When wurtzite cadmium selenide (+1.5% equibiaxial strain in (0001), other strain components zero) is calculated with Stillinger-Weber (force field), the min. optical phonon freq. at Γ (imag. as negative) is 73.05 cm⁻¹.